Calculated properties

pristine (100) surface of TiN, reaction Mo(MeCp)(CO)2(NO) → O* + C8H7MoNO2* (Mo(MeCp)(CO)2(NO) = dicarbonyl(methylcyclopentadienyl)(nitrosyl)molybdenum) at a full inhibitor layer of acetylacetone (enol) (bound by Hacac → C5H7O2* + ½ H2; 3.4 per nm²), less one molecule per cell,, A = 1.78 nm², P = 10 Pa
functional: transition-state theory on optB88-vdW//r2SCAN+rVV10
remark: not checked against measurements; from a constrained structure, not a true saddle; the rate leaves out the wait in a deeper state, so may be far too fast; the top may be a constrained point on the way into the layer; with estimated vibrations
log10 of the net turnover frequency in s⁻¹ at 150 °C, neglecting competing reactions: -3.4
log10 of the net turnover frequency in s⁻¹ at 250 °C, neglecting competing reactions: -3.3
log10 of the net turnover frequency in s⁻¹ at 350 °C, neglecting competing reactions: -3.2

bare rutile TiO2(110), reaction Ti* + 4 CH3COOH(g) → Ti vacancy holding 4 H + Ti(CH3COO)4(g) at a top Ti atom (originally bonded to 5 O), 1.15 nm² cell
functional: HSE06-D3(BJ)//r2SCAN+rVV10
remark: r2SCAN+rVV10 missed its lab check on which materials etch; sensitive to the slab's thickness
overall ΔE per removed atom: -0.81 eV